Simulation summary

3R-CuAlO₂, (0001) biaxial strain, ε = -1.2% by LDA → computed smallest valence-to-conduction band gap at the same k-point 2.518 eV
beta-NiAl by PBE → DOS within ~0.2 eV of EF 0.423 states/eV per atom, average band velocity magnitude at EF 6.947 10⁵ m/s, direction-averaged Drude plasma frequency 7.144 eV, directionally averaged resistivity–mean free path product 7.376 10⁻¹⁶ Ω m²
Au₂InGaO₄ (space group C2/m) by HSEsol → computed energy gap 0.89 eV
Fe2IrPd (space group P4/mmm), -0.8% biaxial strain in the (001) plane by revPBE → largest single-site spin moment (m_max) 2.906 μ_B
In₃GaTe₂Se₂ (space group Cm), uniaxial [100] strain of -1.5% by PBE0 → computed smallest valence-to-conduction band gap at the same k-point 1.266 eV
In₂GaP₂As (space group P3m1) by r2SCAN → bulk modulus B0 69 GPa
anatase-type SnO₂ by GW (G0W0 from PBEsol) → computed smallest valence-to-conduction band gap at the same k-point 3.546 eV [experiment: SnO2 (rutile, P42/mnm): band gap 3.7 eV]
ScInN₂ (space group P4/mmm) by PBEsol → mass density 6.548 g/cc, average nearest-neighbor distance 2.274 Å